First-principles data

With r2SCAN, we obtain for Ca$_{2}$AsCl (space group No. 123) a volume of 25.7 Å³/atom.
Calculations on SnAu$_{2}$GeTe$_{4}$ (space group No. 42) with SCAN+rVV10 yield a density of states within about 0.2 eV of the Fermi level of 0.171 states/eV per atom.
Calculations on Pd3In (space group Pm-3m) (-1.5% biaxial strain in the (111) plane) with HSE06 yield a volume of 15.8 Å³/atom.
With r2SCAN, we obtain for 4H-elemental silver (space group No. 194) (+2.4% uniaxial strain along [11-20], other dimensions held) a calculated band gap of 0.00 eV. Experimentally, unstrained Ag (phase not stated) has a band gap of 0 eV (a metal, no gap).
With HSE06, we obtain for PbGe (space group Imm2) a calculated band gap of 0.00 eV.
Calculations on Hg7Sn (space group Fm-3m) with LDA (remark: without LO-TO splitting) yield a highest zone-center phonon frequency of 105 cm-1.
With N12, we obtain for ZnCuMn$_{3}$Hf (space group No. 160) a calculated band gap of 0.00 eV.
With PBEsol, we obtain for CdAgLaP$_{2}$ (space group No. 156) a volume of 21.6 Å³/atom.
Calculations on GaVF$_{3}$ (space group No. 221) with HSE06 (remark: doubtful: two programs disagree under PBEsol) yield a highest zone-centre vibration of the computed cell of 527.1 cm⁻¹.
With PBEsol, we obtain for MgGaAlSeS2Te (space group P1) (+1.6% biaxial strain in the (001) plane) a calculated smallest direct gap of 2.053 eV.
With AM05, we obtain for ordered Zr$_{0.5}$Ti$_{1.5}$N (space group No. 74) a density of states within about 0.4 eV of the Fermi level of 0.529 states/eV per atom.
With PBEsol, we obtain for Cs2Rb2MgCd3P4 (space group Fmm2) a calculated band gap of 0.72 eV.
With PBEsol, we obtain for AgCu$_{2}$RbTeSe (space group No. 8) a static dielectric constant of 8.2.
Calculations on RhLiS$_{2}$ (space group No. 166) with PBEsol yield a bulk modulus of 73 GPa.
With vdW-DF3-opt1, we obtain for Sc3Sn (space group P63/mmc) a density of states within about 0.2 eV of the Fermi level of 1.835 states/eV per atom.
Calculations on ZrSi$_{2}$CGe$_{2}$ (space group No. 44) (+1.5% biaxial strain in the (100) plane) with HISS (remark: doubtful) yield an energy relative to the unstrained cell of 7.014 meV/atom.
Calculations on tetragonal hafnium dioxide (+1.5% uniaxial strain along [001]) with HSE06 yield a lattice constant a of 3.551 Å, a lattice constant c of 5.229 Å, a density of 10.60 g/cm³, a mean distance to the nearest neighbour of 2.047 Å, a shortest distance from O to its first shell of neighbours of 2.047 Å and a longest distance from O to its first shell of neighbours of 2.047 Å. In the lab, unstrained HfO2 (phase not stated) shows a density of 10.2 g/cm³.
With r2SCAN, we obtain for PbSnGeCSi$_{8}$ (space group No. 1) a formation energy of 0.24 eV/atom.
With HSE06+BSE, we obtain for Al$_{2}$MgGeN$_{4}$ (space group No. 121) (-1.5% biaxial strain in the (100) plane) a refractive index at 589 nm with excitons of 2.284.
With r2SCAN, we obtain for Sr2Nb2O7 (space group C2/m) a transverse speed of sound in a polycrystal of 2.346 km/s and an elastic Debye temperature of 301.3 K.
With MS0, we obtain for Br4 Fr2 I1 Sb1 (space group I4mm, tetragonal) (remark: doubtful) a hole mass (harmonic mean over directions) of 2.824 m_e.
Calculations on ZnW$_{2}$Ti$_{3}$ (space group No. 65) with rSCAN (remark: doubtful: it includes the strain energy of another functional's geometry) yield a formation energy of -0.04 eV/atom.
Calculations on Al$_{2}$LaSb (space group No. 123) with MACE-MPA-0 (machine-learned potential) yield a volume of 24.5 Å³/atom.
Calculations on MgHfIrAl (space group F-43m) with r2SCAN yield a formation energy of -0.59 eV/atom.
With rSCAN, we obtain for W$_{2}$VTiN$_{4}$ (space group No. 25) a density of states within about 0.2 eV of the Fermi level of 0.319 states/eV per atom.
With GW (G₀W₀@r2SCAN), we obtain for CuNa$_{4}$KO$_{2}$Se (space group No. 123) a calculated smallest direct gap of 3.222 eV.
Calculations on TaWMo4 (space group Cmmm) with HSE12s yield a density of states within about 0.2 eV of the Fermi level of 0.372 states/eV per atom.
With PET-OMat-S (machine-learned potential), we obtain for zirconium monosulfide (space group No. 129) (remark: without LO-TO splitting) a highest zone-center phonon frequency of 273 cm-1.
With HSE12s, we obtain for FeW$_{5}$ (space group No. 123) (remark: without LO-TO splitting) a highest zone-center phonon frequency of 279 cm-1.
Calculations on Zn$_{2}$MgO$_{3}$ (space group No. 119) (-1.5% biaxial strain in the (110) plane) with PET-MAD-S 1.6 (machine-learned potential) yield an energy relative to the unstrained cell of 1.742 meV/atom and a mean in-plane stress, positive in tension of -1.621 GPa.
Calculations on Al2B3N5 (space group I-4m2) (at 2 GPa) with PBEsol yield a volume of 7.5 Å³/atom.
Calculations on TaRhZn2 (space group P4mm) with PET-OMat-S (machine-learned potential) (remark: without LO-TO splitting) yield a highest zone-center phonon frequency of 189 cm-1.